Calculated properties

Crystal; Symmetry; Case; Theory; Result
CsCl-type CoAl; -; (1 0 0) slab, outermost layer Co, subsurface Al and, on the other side, outermost layer Al, subsurface Co; r2SCAN; "average surface energy of the two slab faces 2.91 J/m^2; average tensile surface stress (τ_11 + τ_22)/2 2.4 N/m"
Y2Cu2O5; Pna21; (0 0 1) slab, outermost layer half a layer of O, subsurface Cu; r2SCAN; "average surface energy of the two slab faces 1.07 J/m^2; unoccupied surface-state position below the conduction band edge 0.89 eV; average tensile surface stress (τ_11 + τ_22)/2 -0.8 N/m"
Y4C5; Pbam; (0 1 0) slab, outermost layer C, subsurface Y, C and C and, on the other side, outermost layer Y, subsurface C and Y; r2SCAN; "average surface energy of the two slab faces 1.60 J/m^2; average tensile surface stress (τ_11 + τ_22)/2 0.8 N/m"
Sr3ZnCoO6; C2/c; (1 1 0) slab, outermost layer O, subsurface SrZn, O, Sr and O and, on the other side, outermost layer Sr, subsurface O; r2SCAN+U; "average surface energy of the two slab faces 1.20 J/m^2; energy of occupied surface states above the valence band maximum 0.22 eV; unoccupied surface-state position below the conduction band edge 0.20 eV; average tensile surface stress (τ_11 + τ_22)/2 1.0 N/m"
SrCa5O6; C2/m; (1 1 1) slab, outermost layer SrCaO2, subsurface Ca2O2 and, on the other side, outermost layer Ca2O2, subsurface Ca2O2; r2SCAN; "average surface energy of the two slab faces 1.17 J/m^2; energy of occupied surface states above the valence band maximum 0.20 eV; unoccupied surface-state position below the conduction band edge 0.91 eV; average tensile surface stress (τ_11 + τ_22)/2 0.8 N/m"
Ca2GeS4; Pnma; (0 1 0) slab, outermost layer half a layer of Ca, subsurface S; r2SCAN+rVV10; "average surface energy of the two slab faces 0.75 J/m^2; energy of occupied surface states above the valence band maximum 0.80 eV; average tensile surface stress (τ_11 + τ_22)/2 0.2 N/m"
CdS; R3m; (01-12) slab, outermost layer half a layer of S, subsurface Cd and Cd and, on the other side, outermost layer half a layer of S, subsurface Cd; r2SCAN+rVV10; "average surface energy of the two slab faces 0.80 J/m^2; energy of occupied surface states above the valence band maximum 0.85 eV; average tensile surface stress (τ_11 + τ_22)/2 0.1 N/m"
Rh2Al5; P63/mmc; (0001) slab, outermost layer Al, subsurface 3 Al and, on the other side, outermost layer 3 Al, subsurface Rh4Al3; r2SCAN; "average surface energy of the two slab faces 1.49 J/m^2; average tensile surface stress (τ_11 + τ_22)/2 0.7 N/m"
NdAuSn; P63mc; (10-12) surface, ending in half a plane of Au over Sn and 2 Nd and, on the other side, ending in half a plane of Au over Sn; r2SCAN; "average surface energy of the two slab faces 1.04 J/m^2; average tensile surface stress (τ_11 + τ_22)/2 0.7 N/m"
Sc4TiN4; I4/m; (1 1 0) slab, outermost layer Ti, subsurface ScN and, on the other side, outermost layer ScN, subsurface N; r2SCAN; "average surface energy of the two slab faces 2.17 J/m^2; average tensile surface stress (τ_11 + τ_22)/2 0.2 N/m"
HgCdTeS; R3m; (0001) slab, outermost layer half a layer of Hg, subsurface S and, on the other side, outermost layer half a layer of Hg, subsurface Te; r2SCAN+rVV10; "average surface energy of the two slab faces 0.71 J/m^2; average tensile surface stress (τ_11 + τ_22)/2 1.6 N/m"
Gd3ScO; Pm-3m; (1 0 0) slab, outermost layer Gd2O, subsurface GdSc and, on the other side, outermost layer GdSc, subsurface Gd2O; r2SCAN; "average surface energy of the two slab faces 0.97 J/m^2; average tensile surface stress (τ_11 + τ_22)/2 1.2 N/m"
enargite-type Cu3PSe4; -; (1 0 0) slab, outermost layer Cu2Se2, subsurface CuPSe2 and, on the other side, outermost layer CuPSe2, subsurface Cu2Se2; r2SCAN; "average surface energy of the two slab faces 0.31 J/m^2; average tensile surface stress (τ_11 + τ_22)/2 0.6 N/m"
Dy2Co7B3; P6/mmm; (10-11) slab, outermost layer Dy, subsurface CoB and 3 Co and, on the other side, outermost layer CoB, subsurface 3 Co; r2SCAN; "average surface energy of the two slab faces 2.46 J/m^2; average tensile surface stress (τ_11 + τ_22)/2 1.4 N/m"
Y2VO4(PO4); I-4m2; (3 1 0) slab, outermost layer O, subsurface O, YVO (out of YVO2) and O and, on the other side, outermost layer O (out of YVO2), subsurface O, O, YP and O; r2SCAN; "average surface energy of the two slab faces 0.84 J/m^2; energy of occupied surface states above the valence band maximum 0.50 eV; average tensile surface stress (τ_11 + τ_22)/2 1.4 N/m"
MoO3; Pc; (10-1) surface, ending in half a plane of O over 2 O and Mo2O and, on the other side, ending in half a plane of O over O; r2SCAN; "average surface energy of the two slab faces 0.62 J/m^2; energy of occupied surface states above the valence band maximum 0.31 eV; average tensile surface stress (τ_11 + τ_22)/2 -0.3 N/m"
Y4RhPd3; Pmm2; (0 1 1) slab, outermost layer half a layer of Y, subsurface Y, Pd and Rh and, on the other side, outermost layer half a layer of Y, subsurface Pd, Pd, Y and Y; r2SCAN; "average surface energy of the two slab faces 1.47 J/m^2; average tensile surface stress (τ_11 + τ_22)/2 0.7 N/m"
gamma2-Mn5Al8; R3m; (02-21) surface, ending in Mn over 2 Al (out of 3 Al) and 2 Al and, on the other side, ending in Mn over Al (out of 3 Al) and 2 Mn; r2SCAN; "average surface energy of the two slab faces 1.62 J/m^2; average tensile surface stress (τ_11 + τ_22)/2 1.1 N/m"
La2Ti3O9; C2/m; (1 1 -1) slab, outermost layer half a layer of O, subsurface LaTi2O2, 4 O and La2Ti2O2; r2SCAN; "average surface energy of the two slab faces 1.22 J/m^2; average tensile surface stress (τ_11 + τ_22)/2 0.2 N/m"
luzonite-type In0.25Ga0.75P; -; (2 1 0) slab, outermost layer P, subsurface InGa and, on the other side, outermost layer P, subsurface 2 Ga; r2SCAN; "average surface energy of the two slab faces 1.08 J/m^2; unoccupied surface-state position below the conduction band edge 0.38 eV; average tensile surface stress (τ_11 + τ_22)/2 2.0 N/m"
SrPdSn3; I4mm; (0 0 1) slab, outermost layer half a layer of Sr, subsurface Sn and, on the other side, outermost layer half a layer of Sr, subsurface Pd; r2SCAN; "average surface energy of the two slab faces 0.81 J/m^2; average tensile surface stress (τ_11 + τ_22)/2 0.0 N/m"
MgCu2-type BaRh2; -; (1 1 1) slab, outermost layer Rh, subsurface Ba and, on the other side, outermost layer Ba, subsurface 3 Rh; r2SCAN; "average surface energy of the two slab faces 0.86 J/m^2; average tensile surface stress (τ_11 + τ_22)/2 2.3 N/m"
Ag2CdSnTe3S; Cm; (1 1 -1) slab, outermost layer Ag, subsurface Te and, on the other side, outermost layer Te, subsurface Sn; r2SCAN+rVV10; "average surface energy of the two slab faces 0.42 J/m^2; average tensile surface stress (τ_11 + τ_22)/2 0.6 N/m"
6H-perovskite Ba3NiRu2O9; -; (10-11) slab, outermost layer half a layer of Ni, subsurface Ba2O6 and, on the other side, outermost layer BaO, subsurface half a layer of Ni and BaO; r2SCAN+U; "average surface energy of the two slab faces 0.99 J/m^2; energy of occupied surface states above the valence band maximum 0.15 eV; unoccupied surface-state position below the conduction band edge 0.18 eV; average tensile surface stress (τ_11 + τ_22)/2 0.6 N/m"